With HSE06 hybrid DFT, we obtain for O on As's site next to a vacancy of As in zinc-blende GaAs (F-43m) (remark: O_As–v_As(-2) can rearrange into a lower defect; the host may rearrange around O_As–v_As(-2); O_As–v_As can rearrange into a lower defect; the host may rearrange around O_As(-1); v_As can rearrange into a lower defect) a complex binding energy (Fermi energy at the conduction band edge, positive if bound) of 0.70 eV.

With r2SCAN meta-GGA, we obtain for the Al-Sc pair (Al_Hf–Sc_Hf) in monoclinic ordered Hf0.5Zr0.5O2 (Pc) (ordered alloy phase) (remark: the host may rearrange around Al_Hf–Sc_Hf(+1); the host may rearrange around Al_Hf(+1)) a complex binding energy ((Al_Hf–Sc_Hf)• from Al_Hf• + Sc_Hf×, positive if bound) of 0.96 eV.

With HSE06 hybrid DFT, we obtain for a vacancy of O next to a vacancy of O in MgO (Fm-3m) a complex binding energy (Fermi energy at the valence band edge, positive if bound) of -1.42 eV, a complex binding energy (Fermi energy at mid-gap, positive if bound) of -0.14 eV, a complex binding energy (Fermi energy at the conduction band edge, positive if bound) of 0.11 eV and a complex binding energy (neutral pair from neutral constituents, positive if bound) of 0.11 eV.

With HSE06 hybrid DFT, we obtain for In on Hf's site next to interstitial Cu in monoclinic HfO2 (P21/c) (remark: the host may rearrange around In_Hf–Cu_i(-2)) a complex binding energy ((In_Hf–Cu_i)′′ from In_Hf′ + Cu_i′, positive if bound) of 0.13 eV.

Calculations on the Al-Hf pair (Al_Si–Hf_Si) in beta-silicon nitride with PBE0 yield a complex binding energy ((Al_Si–Hf_Si)× from Al_Si× + Hf_Si×, positive if bound) of 0.08 eV and a complex binding energy ((Al_Si–Hf_Si)′ from Al_Si′ + Hf_Si×, positive if bound) of -0.03 eV.

Calculations on the In-H pair (In_Zn–H_i) in wurtzite zinc oxide (P63mc) with PBE0 yield a complex binding energy ((In_Zn–H_i)•• from In_Zn• + H_i•, positive if bound) of -0.52 eV.

With HSE06 hybrid DFT, we obtain for Fe on Ga's site next to Zn on Ga's site in β-Ga2O3 (C2/m) a complex binding energy (Fermi level at the host's own trapped hole's level, positive if bound) of 0.01 eV, a complex binding energy (Fermi energy at mid-gap, positive if bound) of 0.03 eV, a complex binding energy (Fermi energy at the conduction band edge, positive if bound) of -0.36 eV and a complex binding energy (neutral pair from neutral constituents, positive if bound) of 0.35 eV.

With HSE06 hybrid DFT, we obtain for Sn on In's site next to a vacancy of As in CuAu-I ordered InGaAs2 (P-4m2) (an ordered alloy) a complex binding energy (Fermi energy at the valence band edge, positive if bound) of -0.04 eV, a complex binding energy (Fermi energy at mid-gap, positive if bound) of -0.04 eV, a complex binding energy (Fermi energy at the conduction band edge, positive if bound) of 0.11 eV and a complex binding energy (neutral pair from neutral constituents, positive if bound) of 0.11 eV.

Calculations on C on O's site next to a vacancy of O in bixbyite In2O3 (Ia-3) with HSE06 hybrid DFT (remark: C_O–v_O(+6) may not be converged; the host may rearrange around C_O(+4)) yield a complex binding energy ((C_O–Vac_O)•••••• from C_O•••• + Vac_O••, positive if bound) of -1.58 eV.

With r2SCAN meta-GGA, we obtain for the C-vacancy pair (C_Si–Vac_Si) in diamond cubic silicon a complex binding energy ((C_Si–Vac_Si)• from C_Si× + Vac_Si•, positive if bound) of 0.46 eV, a complex binding energy ((C_Si–Vac_Si)× from C_Si× + Vac_Si×, positive if bound) of 0.45 eV and a complex binding energy ((C_Si–Vac_Si)′ from C_Si× + Vac_Si′, positive if bound) of 0.51 eV.

Calculations on Ca on Zr's site next to a vacancy of O in monoclinic ZrO2 (P21/c) with r2SCAN meta-GGA (remark: the host may rearrange around Ca_Zr–v_O(+2); a lower state of Ca_Zr–v_O(+2) may be missing; the host may rearrange around Ca_Zr(0)) yield a complex binding energy ((Ca_Zr–Vac_O)•• from Ca_Zr× + Vac_O••, positive if bound) of 0.84 eV.

With HSE06 hybrid DFT, we obtain for the Sn-F pair (Sn_In–F_i) in monoclinic InGaZnO4 (IGZO) (P2/m) (ordered alloy phase) (remark: Sn_In–F_i(0) is lower with its parts further apart; Sn_In–F_i can rearrange into a lower defect; F_i can rearrange into a lower defect) a complex binding energy (Fermi energy at mid-gap, positive if bound) of 0.20 eV, a complex binding energy (Fermi energy at the conduction band edge, positive if bound) of 0.20 eV and a complex binding energy (neutral pair from neutral constituents, positive if bound) of 2.28 eV.

Calculations on the Ge-Sn pair (Ge_Si–Sn_Si) in alpha-quartz silica with HSE06 hybrid DFT yield a complex binding energy ((Ge_Si–Sn_Si)× from Ge_Si× + Sn_Si×, positive if bound) of -0.02 eV and a complex binding energy ((Ge_Si–Sn_Si)′ from Ge_Si× + Sn_Si′, positive if bound) of 0.12 eV.

Calculations on the Li-Mg pair (Li_Al–Mg_Al) in wurtzite aluminum nitride (P63mc) with HSE06 hybrid DFT yield a complex binding energy (Fermi energy at the valence band edge, positive if bound) of 0.34 eV, a complex binding energy (Fermi energy at mid-gap, positive if bound) of -1.17 eV, a complex binding energy (Fermi energy at the conduction band edge, positive if bound) of -1.17 eV and a complex binding energy (neutral pair from neutral constituents, positive if bound) of 0.47 eV.

With HSE06 hybrid DFT, we obtain for the Ga-P pair (Ga_Si–P_Si) in zinc-blende Si0.5Ge0.5 (ordered alloy phase) (remark: Ga_Si–P_Si(0) can rearrange into a lower defect; P_Si(+1) can rearrange into a lower defect) a complex binding energy (Fermi energy at the valence band edge, positive if bound) of 0.30 eV, a complex binding energy (Fermi energy at mid-gap, positive if bound) of 0.30 eV, a complex binding energy (Fermi energy at the conduction band edge, positive if bound) of 0.30 eV and a complex binding energy (neutral pair from neutral constituents, positive if bound) of 1.40 eV.

With HSE06 hybrid DFT, we obtain for the Na-vacancy pair (Na_Ca–Vac_Ca) in α-calcium fluoride (remark: the host may rearrange around Na_Ca–v_Ca(-1); the host may rearrange around v_Ca(0)) a complex binding energy ((Na_Ca–Vac_Ca)′ from Na_Ca′ + Vac_Ca×, positive if bound) of 0.75 eV.